Computed values

trigonal ordered Mg₀.₂Zn₀.₈O (space group No. 156) by r2SCAN → spontaneous polarisation 82.5 μC/cm², switching barrier upper bound 41.3 meV/atom, polar well depth upper bound 38.7 meV/atom, ideal switching field upper bound 19.6 MV/cm, non-polar reference's energy above the crystal 38.7 meV/atom
hexagonal ordered W₀.₂₅Mo₀.₇₅S₂ (space group No. 187) by r²SCAN+rVV10 → spontaneous polarisation 0.0 μC/cm²
Cs4BaP6O18 (space group P31c) by r2SCAN → spontaneous polarisation 1.1 μC/cm², switching barrier upper bound 8.1 meV/atom, polar well depth upper bound 8.1 meV/atom, ideal switching field upper bound 111 MV/cm, non-polar reference's energy above the crystal 8.1 meV/atom
Ca4O(PO4)2 (space group P21) by r2SCAN → spontaneous polarisation 9.9 μC/cm², switching barrier upper bound 9.7 meV/atom, polar well depth upper bound 8.2 meV/atom, ideal switching field upper bound 26.3 MV/cm, non-polar reference's energy above the crystal 9.7 meV/atom
monoclinic Na₂Nb₄O₁₁ (space group No. 9) by r2SCAN → spontaneous polarisation 18.2 μC/cm², switching barrier upper bound 1.5 meV/atom, polar well depth upper bound 1.5 meV/atom, ideal switching field upper bound 1.7 MV/cm, non-polar reference's energy above the crystal 1.5 meV/atom
orthorhombic ZnAlON (space group No. 29) by r2SCAN → spontaneous polarisation 108 μC/cm², switching barrier upper bound 135 meV/atom, polar well depth upper bound 135 meV/atom, ideal switching field upper bound 38.5 MV/cm, non-polar reference's energy above the crystal 135 meV/atom
rhombohedral AgCrSe₂ (space group No. 160) by r2SCAN → spontaneous polarisation 0.7 μC/cm², switching barrier upper bound 29.2 meV/atom, polar well depth upper bound -29.2 meV/atom, non-polar reference's energy above the crystal -29.2 meV/atom
orthorhombic Sr₂LaTaN₄ (space group No. 31) by r2SCAN → spontaneous polarisation 66.5 μC/cm², switching barrier upper bound 130 meV/atom, polar well depth upper bound 130 meV/atom, ideal switching field upper bound 27.9 MV/cm, non-polar reference's energy above the crystal 130 meV/atom
orthorhombic La₂MgZnSe₅ (space group No. 36) by r2SCAN → spontaneous polarisation 29.8 μC/cm², switching barrier upper bound 62.1 meV/atom, polar well depth upper bound 62.1 meV/atom, ideal switching field upper bound 38.2 MV/cm, non-polar reference's energy above the crystal 62.1 meV/atom
Mg4CdSe5 (space group P3m1) by r²SCAN+rVV10 → spontaneous polarisation 50.1 μC/cm², switching barrier upper bound 57.6 meV/atom, polar well depth upper bound 55.6 meV/atom, ideal switching field upper bound 21.8 MV/cm, non-polar reference's energy above the crystal 55.6 meV/atom
HfHCl3 (space group Ima2) by r²SCAN+rVV10 → spontaneous polarisation 19.0 μC/cm², switching barrier upper bound 158 meV/atom, polar well depth upper bound 51.4 meV/atom, ideal switching field upper bound 158 MV/cm, non-polar reference's energy above the crystal 51.4 meV/atom
gamma-Ag₃SI by r2SCAN → spontaneous polarisation 12.1 μC/cm², switching barrier upper bound 10.2 meV/atom, polar well depth upper bound 10.2 meV/atom, ideal switching field upper bound 9.1 MV/cm, non-polar reference's energy above the crystal 10.2 meV/atom
BiCuOS (space group C2221) by r2SCAN → spontaneous polarisation 0.0 μC/cm²
triclinic W₃TeO₁₂ (space group No. 1) by r2SCAN → spontaneous polarisation 37.5 μC/cm², switching barrier upper bound 14.7 meV/atom, polar well depth upper bound 14.7 meV/atom, ideal switching field upper bound 7.8 MV/cm, non-polar reference's energy above the crystal 14.7 meV/atom
Mg3Ga2Se6 (space group R3) by r²SCAN+rVV10 → spontaneous polarisation 53.0 μC/cm², switching barrier upper bound 84.4 meV/atom, polar well depth upper bound 74.9 meV/atom, ideal switching field upper bound 33.7 MV/cm, non-polar reference's energy above the crystal 74.9 meV/atom
orthorhombic SrZnO₂ (space group No. 33) by r2SCAN → spontaneous polarisation 60.1 μC/cm², switching barrier upper bound 32.5 meV/atom, polar well depth upper bound 23.8 meV/atom, ideal switching field upper bound 32.1 MV/cm, non-polar reference's energy above the crystal 23.8 meV/atom
hexagonal ZrSe₂ (space group No. 186) by r²SCAN+rVV10 → spontaneous polarisation 0.6 μC/cm², switching barrier upper bound 4.7 meV/atom, polar well depth upper bound 4.7 meV/atom, non-polar reference's energy above the crystal 4.7 meV/atom
monoclinic Ba₈In₈O₁₉ (space group No. 8) by r2SCAN → spontaneous polarisation 3.2 μC/cm², switching barrier upper bound 10.9 meV/atom, polar well depth upper bound 10.9 meV/atom, ideal switching field upper bound 53.8 MV/cm, non-polar reference's energy above the crystal 10.9 meV/atom
orthorhombic Ba₂ZnZrS₅ (space group No. 36) by r²SCAN+rVV10 → spontaneous polarisation 24.5 μC/cm², switching barrier upper bound 87.9 meV/atom, polar well depth upper bound 87.9 meV/atom, ideal switching field upper bound 43.2 MV/cm, non-polar reference's energy above the crystal 87.9 meV/atom
orthorhombic Ba₂BiScO₅ (space group No. 36) by r2SCAN → spontaneous polarisation 41.5 μC/cm², switching barrier upper bound 93.8 meV/atom, polar well depth upper bound 93.8 meV/atom, ideal switching field upper bound 33.6 MV/cm, non-polar reference's energy above the crystal 93.8 meV/atom
stillwellite-type LaSiBO₅ (space group No. 144) by r2SCAN → spontaneous polarisation 3.4 μC/cm², switching barrier upper bound 0.7 meV/atom, polar well depth upper bound 0.7 meV/atom, ideal switching field upper bound 8.1 MV/cm, non-polar reference's energy above the crystal 0.7 meV/atom
tetragonal Sr₃GeO₅ (space group No. 108) by r2SCAN → spontaneous polarisation 7.3 μC/cm², switching barrier upper bound 0.3 meV/atom, polar well depth upper bound 0.3 meV/atom, ideal switching field upper bound 0.7 MV/cm, non-polar reference's energy above the crystal 0.3 meV/atom
cubic BaZrO3 (space group Pm-3m) by r2SCAN → spontaneous polarisation 0.0 μC/cm²
AgZn2WO6 (space group P1) by r2SCAN → spontaneous polarisation 44.1 μC/cm², switching barrier upper bound 8.1 meV/atom, polar well depth upper bound -1.7 meV/atom, ideal switching field upper bound 7.9 MV/cm, non-polar reference's energy above the crystal -1.7 meV/atom